Mg6Ag2Ga intermetallic [No. 164], neutral V_Mg (next to 3 Ag, 1 Ga and 10 Mg), 36-atom simulation cell / DFT (r2SCAN) / density of states within about 0.4 eV of the Fermi energy 0.289 states/eV per atom
IrNi5Zn4 intermetallic [No. 123], (101) surface, thickness t = 7.8 Å / hybrid DFT (HSE06) / computed band gap E_g 0.00 eV
(100) alpha-yttrium fluorosulfide surface, thickness t = 9.3 Å / DFT (PBEsol) / ionisation energy 5.49 eV
HfTiNi2 intermetallic [No. 11], (010) surface, thickness t = 4.0 Å / r2SCAN+rVV10 / surface formation energy 2.43 J/m²
Sn3Ge4Si5 [No. 6], B_Si (site 3 of 5), 1 of 10 replaced / hybrid DFT (HSE06) (remark: doubtful: it includes the strain energy of another functional's geometry) / energy of substitution 1.31 eV
Mn4GaGe [Cmcm] / DFT (PBEsol) / magnetic moment per atom 1.17 μB per atom
PtCu2 [I41/amd], (001) surface, 5.6 Å film / MEAM (force field) / surface formation energy 2.01 J/m²
NbWMo3 intermetallic [No. 107] / hybrid DFT (HSE06) / computed band gap E_g 0.00 eV